Calculated properties

With HSE06, we obtain for a (010)-oriented KCl2 surface (C2/m, No. 12) (6.5 Å thick layer) a mean nearest-neighbour distance of 2.689 Å, a distance between the top and bottom atomic planes of the slab of 5.157 Å and a minimum atomic pair distance r_min of 1.976 Å.

Calculations on the (10-10) surface of HfNiGe (P63mc) (7.0 Å film) with r2SCAN yield a mean nearest-neighbour distance of 2.478 Å, a distance between the top and bottom atomic planes of the slab of 5.874 Å and a minimum atomic pair distance r_min of 2.383 Å.

With PBEsol, we obtain for a (10-10) thin film of AgTl2VCl6 (around 12 Å in thickness, indices relative to the ordered structure's axes, outermost Cl exchanged for I) a mean nearest-neighbour distance of 2.582 Å, a z_max − z_min of the atomic positions of 10.63 Å and a nearest-neighbor distance between a substituted site and the rest of the film of 2.747 Å.

With PBEsol, we obtain for a (0001) thin film of Sc6Sn2O (around 10 Å in thickness, indices relative to the ordered structure's axes, outermost Sc exchanged for Al) a mean nearest-neighbour distance of 2.452 Å, a z_max − z_min of the atomic positions of 7.919 Å and a nearest-neighbor distance between a substituted site and the rest of the film of 2.644 Å.

With r2SCAN, we obtain for the (110) surface of Ag4Zn5Al (P4/mmm) (7.9 Å film) (remark: doubtful: the k-mesh, or the interpolation on it, may be too coarse) a mean nearest-neighbour distance of 2.734 Å, a distance between the top and bottom atomic planes of the slab of 6.151 Å and a minimum atomic pair distance r_min of 2.665 Å.

With r2SCAN, we obtain for a (11-20)-oriented dizirconium carbide surface (R-3m, No. 166) (6.6 Å thick layer) a mean nearest-neighbour distance of 2.192 Å, a distance between the top and bottom atomic planes of the slab of 4.975 Å and a minimum atomic pair distance r_min of 2.135 Å.

With r2SCAN, we obtain for a (11-20)-oriented HgZnSSe surface (R3m, No. 160) (6.0 Å thick layer) a mean nearest-neighbour distance of 2.388 Å, a distance between the top and bottom atomic planes of the slab of 4.753 Å and a minimum atomic pair distance r_min of 2.289 Å.

Calculations on a (010)-oriented InAlTe3 surface (P21/c, No. 14) (4.1 Å thick layer) with r2SCAN yield a mean nearest-neighbour distance of 2.578 Å, a distance between the top and bottom atomic planes of the slab of 3.123 Å and a minimum atomic pair distance r_min of 2.539 Å.

Calculations on a (10-11)-oriented In6Sn7 surface (R-3m, No. 166) (10.9 Å thick layer) with PBEsol yield a mean nearest-neighbour distance of 3.051 Å, a distance between the top and bottom atomic planes of the slab of 9.971 Å and a minimum atomic pair distance r_min of 2.933 Å.

Calculations on a (110)-oriented Sc2Ag3 surface (I4/mmm, No. 139) (4.9 Å thick layer) with r2SCAN yield a mean nearest-neighbour distance of 2.797 Å, a distance between the top and bottom atomic planes of the slab of 2.511 Å and a minimum atomic pair distance r_min of 2.782 Å.

With r2SCAN, we obtain for the (100) surface of W5Ag3 (Immm) (6.7 Å film) (remark: doubtful: the cells may differ in a second way, such as a distortion that only some of them made, so their differences needn't come from the stated change) a mean nearest-neighbour distance of 2.615 Å, a distance between the top and bottom atomic planes of the slab of 8.271 Å and a minimum atomic pair distance r_min of 2.507 Å.

Calculations on a (010)-oriented La5YSb6 surface (C2/m, No. 12) (6.8 Å thick layer) with r2SCAN yield a mean nearest-neighbour distance of 3.188 Å, a distance between the top and bottom atomic planes of the slab of 4.611 Å and a minimum atomic pair distance r_min of 3.157 Å.

With r2SCAN, we obtain for a (100)-oriented Fe2Pd8Au surface (C2/m, No. 12) (13.2 Å thick layer) a mean nearest-neighbour distance of 2.581 Å, a distance between the top and bottom atomic planes of the slab of 11.96 Å and a minimum atomic pair distance r_min of 2.428 Å.

Calculations on the (001) surface of BaTiO3 (C2/c) (11.9 Å film) with HSE06 yield a mean nearest-neighbour distance of 1.944 Å, a distance between the top and bottom atomic planes of the slab of 10.68 Å and a minimum atomic pair distance r_min of 1.729 Å.

Calculations on the (110) surface of CaAgGa4 (C2/m) (10.2 Å film) with r2SCAN yield a mean nearest-neighbour distance of 2.658 Å, a distance between the top and bottom atomic planes of the slab of 9.151 Å and a minimum atomic pair distance r_min of 2.551 Å.

Calculations on a (100)-oriented tantalum phosphide surface (I41md, No. 109) (6.6 Å thick layer) with r2SCAN yield a mean nearest-neighbour distance of 2.450 Å, a distance between the top and bottom atomic planes of the slab of 5.299 Å and a minimum atomic pair distance r_min of 2.381 Å.

With PBEsol, we obtain for a (110)-oriented trimanganese silicide surface (Fm-3m, No. 225) (7.9 Å thick layer) a mean nearest-neighbour distance of 2.383 Å, a distance between the top and bottom atomic planes of the slab of 6.050 Å and a minimum atomic pair distance r_min of 2.354 Å.

Calculations on a (001)-oriented NiSbTe surface (P213, No. 198) (12.5 Å thick layer) with r2SCAN yield a mean nearest-neighbour distance of 2.562 Å, a distance between the top and bottom atomic planes of the slab of 11.17 Å and a minimum atomic pair distance r_min of 2.524 Å.

Calculations on a (110)-oriented Au3Sn2Ge2 surface (C2/m, No. 12) (11.3 Å thick layer) with r2SCAN yield a mean nearest-neighbour distance of 2.635 Å, a distance between the top and bottom atomic planes of the slab of 9.720 Å and a minimum atomic pair distance r_min of 2.506 Å.

Calculations on a (100)-oriented Co2NiAg surface (I4/mmm, No. 139) (3.6 Å thick layer) with PBEsol yield a mean nearest-neighbour distance of 2.366 Å, a distance between the top and bottom atomic planes of the slab of 2.958 Å and a minimum atomic pair distance r_min of 2.273 Å.

With r2SCAN, we obtain for a (100)-oriented K2PtAs2 surface (Cmcm, No. 63) (9.5 Å thick layer) a mean nearest-neighbour distance of 2.785 Å, a distance between the top and bottom atomic planes of the slab of 8.823 Å and a minimum atomic pair distance r_min of 2.447 Å.

With r2SCAN, we obtain for the (101) surface of V8Sn (I4/mmm) (8.6 Å film) a mean nearest-neighbour distance of 2.427 Å, a distance between the top and bottom atomic planes of the slab of 7.139 Å and a minimum atomic pair distance r_min of 2.250 Å.

With PBEsol, we obtain for the (010) surface of MnFe7 (Cmmm) (9.8 Å film) (remark: doubtful) a mean nearest-neighbour distance of 2.392 Å, a distance between the top and bottom atomic planes of the slab of 7.902 Å and a minimum atomic pair distance r_min of 2.267 Å.

Calculations on a (10-10)-oriented La3IrSn3Ge2 surface (P-62m, No. 189) (13.2 Å thick layer) with r2SCAN yield a mean nearest-neighbour distance of 2.898 Å and a minimum atomic pair distance r_min of 2.735 Å.

Calculations on the (010) surface of Pd5CuGa6 (Cmmm) (13.0 Å film) with r2SCAN yield a mean nearest-neighbour distance of 2.600 Å, a distance between the top and bottom atomic planes of the slab of 11.15 Å and a minimum atomic pair distance r_min of 2.557 Å.

Calculations on a (001)-oriented YbNiGa surface (Pnma, No. 62) (11.0 Å thick layer) with r2SCAN yield a mean nearest-neighbour distance of 2.554 Å, a distance between the top and bottom atomic planes of the slab of 9.908 Å and a minimum atomic pair distance r_min of 2.362 Å.

Calculations on a (100)-oriented BaSrRu2O6 surface (I-42m, No. 121) (8.3 Å thick layer) with r2SCAN yield a mean nearest-neighbour distance of 2.063 Å, a distance between the top and bottom atomic planes of the slab of 7.763 Å and a minimum atomic pair distance r_min of 1.833 Å.

With HSE06, we obtain for a (11-20)-oriented InAl3P2As2 surface (R3m, No. 160) (4.0 Å thick layer) a mean nearest-neighbour distance of 2.351 Å, a distance between the top and bottom atomic planes of the slab of 2.620 Å and a minimum atomic pair distance r_min of 2.285 Å.

With r2SCAN, we obtain for the (11-20) surface of MgTi5 (P-6m2) (8.8 Å film) a mean nearest-neighbour distance of 2.775 Å, a distance between the top and bottom atomic planes of the slab of 8.018 Å and a minimum atomic pair distance r_min of 2.690 Å.

With PBEsol, we obtain for a (11-20)-oriented cesium strontium bromide surface (R3c, No. 161) (12.5 Å thick layer) a mean nearest-neighbour distance of 3.062 Å, a distance between the top and bottom atomic planes of the slab of 11.04 Å and a minimum atomic pair distance r_min of 2.885 Å.

With r2SCAN, we obtain for a (101)-oriented BaAlGeF surface (P4/nmm, No. 129) (3.9 Å thick layer) a mean nearest-neighbour distance of 2.520 Å, a distance between the top and bottom atomic planes of the slab of 2.366 Å and a minimum atomic pair distance r_min of 2.480 Å.

With HSE06+D3, we obtain for a two-dimensional (2D) nanosheet of SbGaSe2Te (Pm, No. 6) (1L) a mean nearest-neighbour distance of 2.607 Å, a z_max − z_min of the atomic positions of 7.325 Å, a unit cell dimension a of 3.914 Å and a b of 7.006 Å.